First-principles data

compound & space group & system & functional & remark & result & expt. \\
\hline
Co8P8Te5Se3 & P1 & -3% biaxial strain in the (001) plane & GW (G0W0@PBEsol) & - & computed smallest direct gap 0.940 eV & - \\
orthorhombic K$_{2}$TlPO$_{4}$ & Imm2, no. 44 & - & PBEsol & doubtful & hole mass (harmonic mean over directions) 1.300 m_e & - \\
monoclinic hafnium germanate (HfGeO$_{4}$) & C2/m, no. 12 & - & PBEsol & - & mean electron mass 0.48 m_e & - \\
cubic ScCu & Pm-3m, no. 221 & keeping the ScAg lattice & LDA & - & density of states within about 0.2 eV of the Fermi level 0.815 states/eV per atom; mean Fermi velocity 4.250 10⁵ m/s & - \\
tetragonal NbRu$_{2}$Ag & P4/mmm, no. 123 & - & SCAN+rVV10 & - & energy of formation 0.09 eV/atom & - \\
hexagonal krypton (Kr) & P6$_{3}$/mmc, no. 194 & - & HSE06+D3 & - & mean electron mass 0.52 m_e & Kr (solid, Fm-3m): electron mass 0.5 m_e (from Wannier series of methyl iodide impurity, impurity absorption spectra) \\
rhombohedral BaSrZr$_{2}$O$_{6}$ & R3m, no. 160 & under an applied pressure of 20 GPa & MACE-MPA-0 (machine-learned potential) & - & volume 13.6 Å³/atom & - \\
rhombohedral CoHgF$_{2}$ & R-3m, no. 166 & moments aligned in the same direction & vdW-DF2 & - & largest spin moment on one atom 2.483 μB & - \\
monoclinic In$_{8}$Sn$_{3}$ & C2/m, no. 12 & - & r2SCAN & doubtful: the k-mesh, or the interpolation on it, may be too coarse & lattice constant a 10.33 Å; lattice constant b 4.926 Å; lattice constant c 11.88 Å; β of the conventional cell 104.2 ° & - \\
hexagonal Ta$_{4}$Co$_{3}$ & P6/mmm, no. 191 & - & r2SCAN & - & lattice constant a 4.867 Å; lattice constant c 4.914 Å; density 14.84 g/cm³; mean distance to the nearest neighbour 2.543 Å & - \\
hexagonal Zr$_{2}$BiN & P6$_{3}$/mmc, no. 194 & - & SevenNet-0 (machine-learned potential) & doubtful: it relaxed to a cell whose proportions differ from the given one's by over 8%; without LO-TO splitting & top optical phonon 429 cm-1 & - \\
monoclinic CuAsSe & P2$_{1}$/m, no. 11 & - & r2SCAN & - & density of states within about 0.2 eV of the Fermi level 0.553 states/eV per atom & - \\